First-principles data

Calculations on a free-standing (111) film of 5 cation layers cut from polar orthorhombic (Pca21) ZrO2 (polar axis c, with 6 H2O taken up on each face per 46 Å² cell) with r2SCAN+rVV10 (remark: not checked against measurements) yield a mean q$_{Bader}$ of H$_{2}$O bound to 1 cation (P+ surface) of -0.03 e.
Calculations on Ge on P's site in zinc-blende AlP (space group F-43m) (charge -1) with HSE06 (partly with r2SCAN force constants) + T-matrix (remark: not checked against measurements; the defect's scattering is probably a little low; a weak resonance can come from the cell's size) yield a ν$_{res}$ for phonon scattering of 3.0 THz.
Calculations on thermal ALD of Mo3Si on Si-terminated Mo3Si(110) from MoH2Cp2, then Si2Cl6, then H2 (doses: 10 Pa for 2 s then 100 Pa for 10 s then 100 Pa for 10 s, with 5 s purges) with a mean-field microkinetic model on optB88-vdW//rev-vdW-DF2 (worse than guessing on published processes) (remark: this model missed its lab check; growth from the precursor alone may be false; the model has no sink for the precursor's carbon, so any that stays limits growth; no growth of Mo3Si, with solid C favoured; that may be false, as this functional puts deposition too far uphill; not yet steady) yield a net number of Mo atoms deposited per unit area per cycle at 100 °C of 0.00 atoms/nm² and a net number of Si atoms deposited per unit area per cycle at 100 °C of 0.058 atoms/nm².
Calculations on the gas-phase dissociative electron attachment e⁻ + AlH3(NEtMe2) → AlH2(NEtMe2) + H⁻ with PBE0-D3(BJ)//ωB97X-D3(BJ) (remark: not checked against measurements) yield a thermochemical threshold at 0 K of 2.95 eV.
Calculations on SiH3OCH3 adsorbed on Si-terminated NbSi2(10-12) with rev-vdW-DF2 (remark: some starts fell apart, so it may be short-lived) yield a minimum adsorbate–surface O–Si distance of 1.90 angstrom, a nearest-neighbour distance from adsorbate Si to surface Si of 2.57 angstrom, a minimum adsorbate–surface Si–Nb distance of 2.61 angstrom, a minimum adsorbate–surface H–Nb distance of 1.90 angstrom, an intramolecular C–H bond length of the adsorbed species of 1.10 angstrom and an intramolecular C–O bond length of the adsorbed species of 1.45 angstrom.
Calculations on a regular Al-O bond near the interface of Al2O3 on Al0.25Ga0.75N(0001) (1.6 Å into the amorphous Al2O3 from interface 1, the Ga face, (0001), of Al0.25Ga0.75N against Al2O3, total charge 0, reaction: among the atoms of Al-O + HF, a step that breaks O-Al, Al-F, O-H and Al-F and forms O-H, O-Al, Al-F and Al-F) with RPBE (remark: one path at one site in one model; not checked against measurements) yield an energy change of the reaction (products minus reactants) of 2.25 eV.
Calculations on the aqueous cleavage of the Si-O bond of Si(CH3)3-OSi(OH)3 (a cluster model of a silylated oxide or low-k film) by HF with H3O⁺ (3 further explicit waters, etchant at 1 mol/L, its parts already together, direct path with no adduct) with ωB97M-V/SMD//B3LYP-D4 (remark: this method missed its lab check) yield a gas-phase electronic component of the free-energy barrier at 25 °C of -38.0 kJ mol⁻¹, a solvation part of ΔG$_{act}$ (continuum model, T = 25 °C) of 60.4 kJ mol⁻¹, a zero-point correction to the Gibbs free energy barrier at 25 °C of 10.8 kJ mol⁻¹, a thermal enthalpy part of the Gibbs energy barrier at 25 °C of -0.6 kJ mol⁻¹ and an entropic contribution (−TΔS‡) to the Gibbs free energy of activation at 25 °C of 58.2 kJ mol⁻¹.
With rev-vdW-DF2, we obtain for Al(Me-amd)(CH$_{3}$)$_{2}$ adsorbed on Al/Rh-terminated RhAl(110) (Me-amd: N,N'-dimethylacetamidinate) (remark: this method missed its lab check on binding energies) an adsorption free energy in the harmonic approximation at 200 °C and 10 Pa of 0.03 eV, an adsorption free energy in the harmonic approximation at 300 °C and 10 Pa of 0.38 eV and an adsorption free energy in the harmonic approximation at 400 °C and 10 Pa of 0.72 eV.
With r2SCAN, we obtain for heavily boron-doped silicon (Fd-3m, 3.12% of sites substituted, 1.5×10²¹ cm⁻³) (periodic array of neutral dopants, at the undoped r2SCAN lattice, no spin-orbit coupling) (remark: the same calculation in HSE06 missed its lab check) a theoretical change in E$_{g}$ on adding as many holes to the undoped host in jellium of 0.032 eV, an optical effective mass m*$_{opt}$ of the dopant-free host with as many holes and a uniform neutralizing background of 0.396 m0 and an unscreened Drude plasma frequency of the pure host with equivalent jellium-compensated hole doping of 2.32 eV.
Calculations on an MFM capacitor at V = 0 (film: Pca21 Hf$_{0.5}$Zr$_{0.5}$O$_{2}$ (001), both electrodes: Pt (110)) (8 cation planes thick, ordered alloy, fcc Pt strained to fit the film, abrupt single-domain model, polarization counted from cubic fluorite, polarized from bottom to top, with one O moved from the film's outermost layer into the electrode at the bottom interface, one per 79 Å², neutral cell, planes counted from the interface that the polarization points away from) with r2SCAN+rVV10 (remark: not checked against measurements; the electrode is strained by up to 5.7%; an electrode reconstructed; the defect is spread over several sites) yield a defect-induced band shift in cation layer 1 with respect to the Fermi level of -0.10 eV, a defect-induced band shift in cation layer 2 with respect to the Fermi level of -0.04 eV, a defect-induced band shift in cation layer 3 with respect to the Fermi level of -0.04 eV, a defect-induced band shift in cation layer 4 with respect to the Fermi level of -0.03 eV, a defect-induced band shift in cation layer 5 with respect to the Fermi level of -0.03 eV and a defect-induced band shift in cation layer 6 with respect to the Fermi level of -0.02 eV.
With r2SCAN + a Boltzmann size-effect model, we obtain for B2 AuZn ((111) top surface, current in that plane and perpendicular to [10-1], single crystal with fully diffuse surfaces) (remark: not checked against measurements; its bulk resistivity comes from a calculation that missed its lab check; the phonons aren't converged; the lattice has imaginary phonons at 295 K in one or more functionals) a ρ(295 K) of a square wire, w = h = 5 nm of 25.6 micro-ohm cm, a ρ(295 K) of a square wire, w = h = 10 nm of 18.2 micro-ohm cm and a ρ(295 K) of a square wire, w = h = 20 nm of 14.2 micro-ohm cm.
With r2SCAN+rVV10, we obtain for a free-standing (101) film of 8 cation layers cut from polar orthorhombic (Pca21) Hf0.5Zr0.5O2 (polar axis c, Hf and Zr in alternate planes, with 3 H2O taken up on each face per 37 Å² cell) (remark: not checked against measurements; it may have no barrier to the lower form; sensitive to the arrangement of H; only metastable; the k-mesh can miss a band edge) an ionization potential of the positively poled surface of 3.79 eV, an ionisation potential at the negatively polarised face of 6.64 eV, a χ (P⁺ surface) of 0.87 eV, an electron affinity χ of the negatively poled surface of 3.72 eV and a theoretical band gap E$_{g}$ (counting any surface states) of 2.92 eV.